Calculated properties

bare TiN(100) surface, ordered monolayer of the phosphonic acid C4H11O3P (R-PO(OH)2 → RPO3H* + ½ H2, R = butyl), packing density 4.48 molecules/nm², 2 per supercell by rev-vdW-DF2 -> N_gauche in the tails 0 per cell, mean molecule–substrate bond count 2 per molecule, average distance from the adsorbate's O to the surface Ti atoms it is bonded to 2.07 Å
Si(100) (2×1) reconstructed surface with every dimer atom capped by one H, reaction Si-H* + Ru(PhEt)(Et-chd) → Si-Ru(PhEt)(Et-chd·H)* (Ru(PhEt)(Et-chd) = (1-ethyl-1,4-cyclohexadiene)(ethylbenzene)ruthenium), in-plane cell area 1.18 nm² by HSE06-D3(BJ)//r2SCAN+rVV10 (remark: not checked against measurements) -> reaction energy from the separated reactants to the adsorbed products, with the surface annealed -1.09 eV
polar-face SiO2/4H-SiC interface model 3, O atom (bonded to 2 Si at 1.60 to 1.67 Å with an angle of 148°; 3.4 Å from the defect's centre; 1.6 Å into the amorphous SiO2 from the interface at the C face (000-1) of 4H-SiC) at interstitial C (charge -1; spin moment 1 μB; 0.4 Å into the amorphous SiO2 from the interface at the C face (000-1) of 4H-SiC) in a stack by PBEsol ΔSCF on HSE06 geometries (remark: atoms' shifts narrowly missed their lab check; one small model of the interface; a lower structure may be missing) -> initial-state contribution to the O 1s core-level shift relative to the same atom without the defect -1.07 eV, final-state term of ΔEB(O 1s) relative to the same atom in the defect-free model -0.18 eV
parallel-stacked PtSe2 (top)/HfS2 (bottom) bilayer in the AbC AbC configuration, bottom-up stacking notation, uppercase anions, strained into a commensurate 1×1 cell by HSE06-D3(BJ) on r2SCAN+rVV10 geometries (remark: not checked against measurements) -> electrostatic potential jump from the vacuum below to the vacuum above -76.5 mV
molybdenum (space group Im-3m), Br at a vacancy trap site, bromine with 14 Mo in its first coordination shell by PBEsol on rescaled r2SCAN geometries (remark: not checked against measurements; the small cell strains the interstitial, raising its energy) -> interstitial Br–vacancy binding energy without zero-point correction (positive = attractive) 8.33 eV, Eb(Br–vacancy) for interstitial Br (positive = bound, incl. r²SCAN ZPE) 8.37 eV
atomic O adsorbed on Cu(100), with half a layer of Cl in fourfold hollows (c(2×2)), coverage of 0.99 nm⁻² by rev-vdW-DF2 (remark: not checked against measurements) -> adsorption energy, negative when adsorption is favourable -4.04 eV, E_ads (vs. ½ O2) -0.96 eV
gas-phase dissociation Al(allyl)2 → Al(allyl) + allyl by B2GP-PLYP-D3(BJ)//ωB97X-D3(BJ) (remark: not checked against measurements) -> bond strength (BDE, 0 K) 1.17 eV
amorphous InGaZnO_x (In/Ga/Zn molar ratio 2/1/3), In atom (with a share of the trapped electrons; neighbours O at 2.07, 2.19, 2.24 and 2.34 Å; nearest metal In at 2.98 Å; 3.42 Å from the defect) at an O vacancy holding one H (charge -1; as H on metal; the missing O was bonded to 2 In and 1 Zn; nearest metals Zn at 1.8 Å, In at 2.1 Å, In at 2.3 Å, In at 3.3 Å and In at 3.4 Å) by HSE06 on r2SCAN geometries (remark: such values missed their lab check, which had only other elements; a learned potential made the glass; metals trap two of the electrons, and in HSE06 such forms are almost never as stable as charge +1; includes a lasting rearrangement of the glass; the sign means little, as η is near 1) -> ¹¹⁵In NQCC (C_Q) -237 MHz, electric field gradient asymmetry parameter 0.90
amorphous indium gallium oxide with an atomic In:Ga ratio of 3:1, O atom (bonded to 4 In; 3.48 Å from the defect) at an O vacancy (charge +2; the missing O was bonded to 2 In and 2 Ga; nearest metals In at 2.2 Å, Ga at 2.4 Å, In at 2.5 Å, Ga at 2.6 Å and Ga at 3.4 Å) by HSE06 on r2SCAN geometries (remark: such values missed their lab check; a learned potential made the glass; includes a lasting rearrangement of the glass) -> oxygen-17 quadrupolar coupling C_Q -1.93 MHz
one Mg atom on free-standing monolayer h-BN with a four-atom hole (one N and its three neighbours) whose 6 rim atoms each carry one H, where it lands, in a periodic sheet of 74 atoms by r2SCAN+rVV10 -> HOMO level, with the atom-side vacuum level as zero -4.94 eV, LUMO energy relative to the vacuum level on the atom's side -1.68 eV
the Σ5 (430)/(100)[001] asymmetric tilt grain boundary in CsCl-type RuAl by DFT (PBEsol) (remark: not checked against measurements; may depend on the cell's size) -> work of separation, W_sep 3.80 J/m2
zinc-blende Si0.5Ge0.5 (space group F-43m), pair made of a vacancy on the Ge sublattice and a Sb-for-Si substitution, chemically ordered alloy, total spin moment of 0 μ_B in the -1 charge state and 1 μ_B in the -2 charge state by r2SCAN meta-GGA (remark: it has rearranged away from the named sites; the same atoms are lower as another defect) -> configuration-coordinate difference ΔQ between the q = -1 and q = -2 equilibrium geometries 9.00 amu^½ Å, maximum displacement of any atom between the q = -1 and q = -2 geometries 0.61 Å
ion-pair production in the gas phase (e + MnS2 → MnS⁺ + S⁻ + e) by PBE0-D3(BJ)//ωB97X-D3(BJ) (remark: not checked against measurements) -> thermodynamic threshold energy at 0 K 8.92 eV
wurtzite GaN doped with 4.17% B on the cation sites, (0001) thin film under +1% biaxial strain, one quasirandom Ga46B2N48 supercell by r2SCAN+rVV10 -> volume per cation 22.40 Å3, ratio of lattice constants c/a 1.606, mean wurtzite internal parameter u 0.3789, σ∥ (mean in-plane stress, tensile positive) 4.4 GPa
bare m-HfO2(-111) surface, Ti atom (bonded to 4 Cl, and to O of the surface) of intact adsorbed TiCl4, surface coverage 0.76 nm⁻² by r2SCAN ΔSCF on r2SCAN+rVV10 geometries (remark: not checked against measurements; less sure for a transition metal in a compound) -> initial-state part of BE(Ti 2p3/2) − BE(2p3/2 of Ti bonded to 4 Cl in TiCl4 gas) -0.07 eV
Sr2TiO4 in the Ruddlesden-Popper structure, (001) film clamped to the lattice of SrMoO3, space group Fmm2, the ideal Ruddlesden-Popper cell's axes a ≤ b by r2SCAN+rVV10 (remark: not checked against measurements; functionals disagree on how polar it is; the cell is polar, so this may be a frozen ferroelectric's response) -> ionic contribution to the polarization based on formal charges 5.1 μC cm⁻²
bare W(110) slab, reaction SiMe3(NMe2) → C5H14NSi* + H* (by C-H scission; SiMe3(NMe2) = (dimethylamino)trimethylsilane), 1.13 nm² slab cell, gas phase at 10 Pa by transition-state theory on rev-vdW-DF2//r2SCAN+rVV10 (remark: this method missed its lab check on sticking probabilities) -> Arrhenius activation energy of the reaction from the adsorbed state at 250 °C 0.23 eV, decadic logarithm of the rate coefficient in s⁻¹ for reaction out of the adsorbed state at 250 °C 9.8, log kb (base 10, backward reaction, s⁻¹) at 250 °C 0.0, log10 of the fraction of impinging molecules that react at 250 °C 0.0
gas-phase DI channel e⁻ + Si(SiCl3)Cl2 → 2e⁻ + Si(SiCl3)Cl⁺ + Cl by B2GP-PLYP-D3(BJ)//ωB97X-D3(BJ) (remark: not checked against measurements) -> thermodynamic threshold energy at 0 K 11.86 eV
CH3NH2(ads) → CH3(ads) + NH2(ads) on NiSi2(111) with Si termination by harmonic transition-state theory on RPBE//rev-vdW-DF2 -> log10(kf/s⁻¹) at 200 °C -5.6, log10(kf/s⁻¹) at 300 °C -2.4, log10(kf/s⁻¹) at 400 °C -0.1, base-10 logarithm of the per-site reverse rate constant in s⁻¹ at 300 °C and unit coverages -13.1, log10 of the reactive sticking probability at 300 °C -15.3
*SiH2F → *SiHF + *H on t-MoSi2(112) (tetragonal phase, Si-terminated) by harmonic transition-state theory on optB88-vdW//rev-vdW-DF2 (remark: the same calculation in rev-vdW-DF2 missed its lab check on barriers; the path may rise further; only an estimate, as no saddle converged) -> log10(kf/s⁻¹) at 200 °C 6.1, log10(kf/s⁻¹) at 300 °C 7.1, log10(kf/s⁻¹) at 400 °C 7.9, base-10 logarithm of the per-site reverse rate constant in s⁻¹ at 300 °C and unit coverages 5.5
wurtzite GaN doped with 25% Gd on the cation sites, stress-free, Ga36Gd12N48 SQS supercell, one configuration by DFT (PBEsol) (remark: not checked against measurements) -> ε⊥(0) relative to c at fixed strain 12.01, static dielectric constant parallel to c at constant strain, ε∥^S 14.53
decomposition of adsorbed Ru(PF2)2(PF3) to adsorbed Ru(PF2)(PF3) and adsorbed PF2 on the Ru(0001) surface by r2SCAN+rVV10//rev-vdW-DF2 (remark: this method puts whole depositions too far uphill; a ligand is bound by another atom than usual) -> reaction energy with each species adsorbed separately 0.19 eV
OH on P's site in free-standing monolayer phosphorene by r2SCAN+rVV10+SOC (remark: such values missed their lab check) -> charge-state transition level (0/1-) referenced to the VBM 1.75 eV, charge-state transition level (0/1-) under the CBM -0.71 eV, ε(0/-1) vs. vacuum -3.45 eV
rhombohedral aluminium trifluoride, As-for-F substitution by HSE06 hybrid DFT (remark: the host's gap may be too narrow) -> charge-state transition level (2+/1+) referenced to the VBM 4.54 eV, charge-state transition level (2+/1+) under the CBM 6.00 eV, charge-state transition level (1+/0) referenced to the VBM 5.38 eV, charge-state transition level (1+/0) under the CBM 5.16 eV, charge-state transition level (0/1-) referenced to the VBM 7.44 eV, charge-state transition level (0/1-) under the CBM 3.10 eV